DFT results

Calculations on the (11-20) 10H-zinc sulfide surface with r²SCAN yield a surface energy of 0.54 J/m2. With HSE, we obtain for Sc3AsTe3 [P21/m] (remark: without spin-orbit coupling) a theoretical band gap of 0.21 eV. Calculations on La3Sn [Pm-3m] with r²SCAN+rVV10 yield a formation energy of -0.58 eV/atom. With G0W0 with spin-orbit coupling, we obtain for rhombohedral barium cyanamide a theoretical band gap of 4.15 eV. Calculations on the (001) surface of Sc2SiS [I41/amd] with r²SCAN yield a work function of 4.17 eV. With r²SCAN+rVV10, we obtain for the (201) TlBi2Te surface [P4/mmm] (remark: perhaps lowered by a distortion) a surface energy of 0.40 J/m2. With r²SCAN+U, we obtain for KBaCoF6 [F-43m] a largest coupling of a shear thickness vibration of 0.1 %. Calculations on the (001) surface of Na3CuO2 [P42/mnm] with r²SCAN yield a surface energy of 0.44 J/m2. Calculations on HoSc4Mg5 [P4/mmm] with r²SCAN yield a density of 3.22 g/cm³, an energy above competing phases of 4 meV/atom and a states at Fermi level of 0.92 per eV per atom. With r²SCAN+rVV10, we obtain for CsBi5S8 [C2/m] a formation energy of -0.58 eV/atom. Calculations on the (111) SmCuSb2 surface [P4/nmm] with r²SCAN yield a work function of 4.06 eV. Calculations on PbNi(BO3)2 [R-3] with r²SCAN+U yield a formation energy of -1.94 eV/atom.